DFT results

[r2SCAN ΔSCF] m-HfO2, Ta(Hf)–H(i) center, charge 0, atom: Ta with 1 H at 1.73 Å and 7 O at 1.97 to 2.29 Å, part of the defect (remark: such values missed their lab check, which had only other elements; the frozen core may make Ta's shifts 10 to 20% too large): Ta 4f BE shift referenced to the tantalum-on-hafnium defect with charge +1 = -1.14 eV, initial-state contribution to the Ta 4f core-level shift relative to substitutional Ta on the Hf site in charge state +1 = -1.05 eV, final-state component of the Ta 4f CLS (vs. Ta_Hf with q = +1) = -0.09 eV
[HSE06 ΔSCF on r2SCAN geometries] 2H-MoS2 in P63/mmc, N on S's site next to Ta on Mo's site, 2H polytype, at the measured lattice, charge 0, atom: Ta with 1 N at 2.02 Å and 5 S at 2.45 to 2.49 Å, part of the defect (remark: such values missed their lab check, which had only other elements; the frozen core may make Ta's shifts 10 to 20% too large): Ta 4f BE shift referenced to the tantalum-on-molybdenum defect with charge -1 = 0.48 eV
[r2SCAN ΔSCF] TaN(001)/a-Al2O3/TaN(001) MIM structure with 4.8 added oxygen atoms per nm², Ta atom (bonded to 1 O at 2.08 Å, 5 N at 2.13 to 2.36 Å and 1 F at 2.18 Å; bonded to the added F; in the electrode's outer plane) at interstitial F (2.0 Å into the amorphous Al2O3 from the electrode's outer plane) in a stack (remark: atoms' shifts narrowly missed their lab check; one small model of the interface; the stack has a lower, rebuilt form): E_B(Ta 4f, with defect) − E_B(Ta 4f, same atom without defect) = 0.12 eV
[HSE06 ΔSCF on r2SCAN geometries] HfZrO4 in Pc, Ta(Hf)–v(Zr) center, polar orthorhombic phase, Hf and Zr in alternate (001) planes, charge -1, atom: Ta with 7 O at 1.90 to 2.29 Å, part of the defect (remark: such values missed their lab check, which had only other elements; the frozen core may make Ta's shifts 10 to 20% too large): Ta 4f BE shift referenced to the tantalum-on-hafnium defect with charge +1 = -0.71 eV